r2SCAN predicts that a (101)-oriented surface of tetragonal As2LaRu2 (I4/mmm) (terminated by As over Ru) has an electron work function of 4.52 eV.
r2SCAN predicts that a (130)-oriented surface of filled Re3B-type NPV3 (terminated by P over V) has an electron work function of 4.08 eV.